First-principles data

Compound & Space group & Case & Theory & Remark & Result \\
\hline
OH-containing amorphous SiO$_2$ (OH/Si molar ratio 1/6, cell composition Si$_{36}$O$_{75}$H$_6$) & - & reaction Si-OH + HF → Si-F + H2O of one molecule with one Si-OH bond, at one 1.6 Å bond picked for a low product, with the attacked Si bonded to 4 O, and the leaving O to 1 H and 1 Si at an angle of 118° to the bond, with the molecule beside it, before it reacts & r2SCAN+rVV10 & the glass is a bond-switching model & Bader charge of the attacked Si 3.26 e; Bader charge of the leaving O -1.47 e; Bader charge of the molecule's F -0.79 e; Bader charge of the transferred H 0.76 e \\
a-InGaZnO$_4$ model prepared by cooling at 3 K/ps & - & O atom (bonded to 3 In and 1 Ga; 3.32 Å from the defect) at an O vacancy (charge +2; the missing O was bonded to 3 In; nearest metals In at 1.9 Å, In at 2.3 Å, In at 2.3 Å, Ga at 3.0 Å and Ga at 3.5 Å) & DFT (r2SCAN) & not checked against measurements; a learned potential made the glass; without the cell's charged background, about 0.2 eV higher per unit of positive charge; with the core hole its sign may differ & initial-state O 1s binding-energy shift (relative to its element's mean in the defect-free film) -0.08 eV; initial-state O 1s binding-energy shift (relative to the same atom without the defect) -0.07 eV \\
beta-Si$_3$N$_4$ & - & B–Ge complex ($\mathrm{B_{Si}}$–$\mathrm{Ge_{Si}}$), charge -1, atom: B with 4 N at 1.58 to 1.64 Å, part of the defect & r2SCAN ΔSCF & such values missed their lab check, which had only other elements & core-level B 1s binding-energy shift (relative to B on Si's site at charge -1) -0.03 eV; initial-state part of the B 1s shift (relative to B on Si's site at charge -1) -0.03 eV; final-state (screening) part of the B 1s shift (relative to B on Si's site at charge -1) 0.00 eV \\
scandium ruthenium carbide ScRu$_3$C & #221 & r2SCAN-relaxed structure & LAK + Boltzmann transport with a constant mean free path & the same calculation in r2SCAN missed its lab check & apparent carrier density from the size of the mean Hall coefficient at 295 K 3.42 ×10²² cm⁻³; Hall mobility at 295 K per nm of mean free path 1.29 cm²/(V s) \\
atomic hydrogen on the nickel/silicon-terminated (111) face of NiSi precovered with silicon at 13.0 atoms/nm² & - & lateral cell area: 1.54 nm² & RPBE//rev-vdW-DF2 & the same calculation in rev-vdW-DF2 missed its lab check on clean surfaces; the search may have missed a lower arrangement of the layer; the clean surface's cell may differ in width & change in adsorption energy from the clean surface (positive if weaker) 0.06 eV \\
gaseous MeNO2 & - & name: nitromethane & CCSD(T)//ωB97X-D3(BJ) & not checked against measurements & anion vertical detachment energy 0.78 eV \\
OH on S's site in free-standing monolayer 1T-SnS2 & - & - & hybrid DFT (HSE06) & a carrier spreads over the cell; such sites, shapes and spins missed their lab check & net spin moment (charge 0) 1 μB \\
ZrO$_2$ (polar orthorhombic Pca2₁) doped with Y on 6.25% of the cation sublattice and charge-balanced by vacancies on 1.56% of O sites & - & (001) film, biaxial strain ε = +1%, one quasi-random cation arrangement in a Zr$_{30}$Y$_2$O$_{63}$ cell & r2SCAN+rVV10 & - & volume per cation site 34.73 Å³; mean polar displacement of the anions from their fluorite sites 0.260 Å; mean in-plane stress (positive if tensile) 4.1 GPa \\
the reaction SiH3Cl* → SiH2Cl* + H* on Si-terminated Mo3Si(110) & - & - & r2SCAN+rVV10//rev-vdW-DF2 & not checked against measurements & reaction energy (each species adsorbed separately) 0.32 eV \\
alpha-phase Al$_2$O$_3$ with a clean exposed (0001) plane & - & ordered monolayer of the carboxylic acid C11H5F17O2 (R-COOH → RCOO* + H*, R = 1H,1H,2H,2H-perfluorodecyl, H* on a surface anion), 3.41 molecules per square nanometre, with 2 in the computational cell & r2SCAN+rVV10 on rev-vdW-DF2 geometries & this kind of calculation missed its lab check; such changes were mostly too negative; includes a rearrangement of the surface & change in work function on coating (the step in the vacuum level, with no band bending) 0.66 eV \\
bare TiN(100) & - & N atom (in C6H18N3Sn; bonded to 2 C and Sn, and to Ti of the surface; one of 2 alike) of reacted Sn(NMe2)4 (split into C6H18N3Sn (on Ti) and C2H6N (on Ti)), coverage 0.86 per nm² & r2SCAN on r2SCAN+rVV10 geometries & other products may be lower; the hole is probably overscreened in this small cell & Bader charge of N (with the core hole, counting its charge) -1.19 e; adsorbate's gain of Bader electrons with the core hole (which overstates the charge transfer) 0.50 \\
intermediate of the gas-phase ligand exchange Rh(C2H4)2(acac) + AlH3 → RhH(C2H4)2 + AlH2(acac) & - & singlet, with both the old and the new bonds; acac: acetylacetonate & ωB97X-D3(BJ) & - & Rh-O distance (bond that the reaction breaks) 2.35 Å; Rh-O Mayer bond order (bond that the reaction breaks) 0.15; Al-H distance (bond that the reaction breaks) 1.77 Å; Al-H Mayer bond order (bond that the reaction breaks) 0.47; Rh-H distance (bond that the reaction forms) 1.66 Å; Rh-H Mayer bond order (bond that the reaction forms) 0.47 \\
the gas-phase insertion SiF4 + SiH2 → SiH2FSiF3 & - & - & transition-state theory with Eckart tunneling on PW6B95-D3(BJ)//ωB97X-D3(BJ) & the same calculation in ωB97M-V missed its lab check on rates; may be far slower at low pressure & log10 of the rate constant in cm³ molecule⁻¹ s⁻¹ (100 °C, high-pressure limit) -13.9; log10 of the rate constant in cm³ molecule⁻¹ s⁻¹ (200 °C, high-pressure limit) -13.6; log10 of the rate constant in cm³ molecule⁻¹ s⁻¹ (300 °C, high-pressure limit) -13.4; log10 of the rate constant in cm³ molecule⁻¹ s⁻¹ (400 °C, high-pressure limit) -13.2 \\
HI/CoSi$_2$(111) adsorption system, bare substrate with Si-Co-Si trilayer termination & - & molecularly adsorbed at 0.91 per nm² & vdW-DF2 & not checked against measurements; at best metastable, as a reacted form is lower in r2SCAN+rVV10 & adsorption energy (negative if bound) -0.24 eV \\
HfO$_2$ (polar orthorhombic Pca2₁) doped with Fe on 6.25% of the cation sublattice and charge-balanced by vacancies on 1.56% of O sites & - & no applied stress, one quasirandom Hf$_{30}$Fe$_2$O$_{63}$ supercell, single-domain homogeneous reversal by way of the T phase (P4_2/nmc) & r2SCAN+rVV10 & this method missed its lab check; the tetragonal structure is distorted; real films switch at far lower fields & intrinsic coercive field from the path's steepest slope (forward) 16.1 MV/cm; intrinsic coercive field from the path's steepest slope (backward) 15.3 MV/cm \\
Si$_2$N$_2$O & #36 & N–H complex ($\mathrm{N_{O}}$–$\mathrm{H_{i}}$), charge 0, Cs symmetry, local vibrational mode: the 2nd highest of 2, a bend or wag of H across its bond to N & HSE06 at r2SCAN's lattice & may lie within the host's longitudinal optical band & harmonic wavenumber 1256 cm-1 \\
B6P & R-3m & - & optB88-vdW//rev-vdW-DF2 & not checked against measurements & harmonic free energy of formation at 200 °C (from α-boron and black phosphorus) -0.295 eV/atom; harmonic free energy of formation at 300 °C (from α-boron and black phosphorus) -0.293 eV/atom; harmonic free energy of formation at 400 °C (from α-boron and black phosphorus) -0.290 eV/atom \\
gas-phase dissociation InMe(NEtMe)⁻ → In(NEtMe)⁻ + CH3 & - & - & ωB97M-V//ωB97X-D3(BJ) & not checked against measurements & dissociation energy at 0 K 2.33 eV \\
pristine TiN(100) against an amorphous SiO$_2$ surface carrying 4.1 OH groups per nm² & - & initial uptake of (1-ethyl-1,4-cyclohexadiene)(ethylbenzene)ruthenium after the inhibitor aniline (100 Pa; a full layer wherever it stays), 10 Pa precursor partial pressure & transition-state theory on optB88-vdW//r2SCAN+rVV10 (no better than guessing on published processes) & r2SCAN+rVV10 missed its lab check on sticking probabilities; first steps on ideal surfaces, not a film's selectivity; one patch of a glass that a learned potential made; the reference surface relaxed to a lower form; the slab has a lower form; this approach missed its lab check on selectivity; uptake on SiO2 is rough; uptake on TiN(100) is rough & log10 of the uptake rate on TiN(100) over that on SiO2 (150 °C) -68.1 \\
initially clean MgO(100) with 11.4 adsorbed HBr molecules per nm² & - & removal of one surface atom as MgBr2(g), A = 1.41 nm² per surface cell & rev-vdW-DF2//r2SCAN+rVV10 & not checked against measurements; a rebuilt layer, which a real surface needn't reach; an upper bound & removal energy (at the easiest site found, with any ligands taken from the surface) 2.68 eV \\
aqueous oxidation of the Ge-H bond of GeH(GeH3)2-H (a cluster model of germanium) by H2O2 with NH3 & - & 3 more explicit waters, c(etchant) = 1 mol/L, etchant preassembled, oxidation in one step & ωB97M-V/SMD//B3LYP-D4 & this method missed its lab check; probably too high, as this functional overestimates saddles with a long O-O bond & Gibbs energy of the transition state relative to the separated reactants (Ge-O forms, H-O forms, Ge-H breaks, O-O breaks and H transfer, 25 °C) 154.7 kJ/mol \\
(2×2)-O/Ru(0001) (0.25 ML, hcp hollow) & - & Br atom (bonded to Hf) of intact adsorbed HfBr4, coverage = 0.99/nm2 & r2SCAN on r2SCAN+rVV10 geometries & partly dissociated, with a bond stretched by over 18%; a bond of the surface opens & Bader charge of Br (ground state) -0.57 e; Bader charge of Br (with the core hole, counting its charge) 0.05 e; adsorbate's gain of Bader electrons with the core hole (which overstates the charge transfer) 0.74 \\
amorphous In-Ga-Zn oxide (In:Ga:Zn = 1:3:6) & - & Ga atom (with a share of the trapped electrons; neighbours O at 1.89, 1.95 and 2.02 Å; nearest metal Zn at 2.52 Å; 1.55 Å from the defect) at an O vacancy (charge 0; the missing O was bonded to 1 Ga and 3 Zn; nearest metals Zn at 1.5 Å, Ga at 1.5 Å, Zn at 2.0 Å, Zn at 2.3 Å and Zn at 3.4 Å) & DFT (r2SCAN) & a learned potential made the glass & gain of s electrons in the atom's sphere (relative to the same atom without the defect) 0.12 \\
hydroxylated β-Ga2O3(010), with 5.8 terminal OH and 5.8 bridging OH per nm², after replacing 0.7 OH per nm² by Cl & - & 1.37 nm² cell & r2SCAN+rVV10 & - & shift of the vacuum level from the unmodified surface (against the potential deep in the slab) 0.32 eV \\